Calculated properties

We ran r2SCAN+D4+SOC on the (100) surface of orthorhombic Zn5Se2Te3 (Imm2, No. 44) (8.3 Å thin film) (remark: doubtful: it includes the strain energy of another functional's geometry) and found that its specific surface energy is 0.42 J m-2.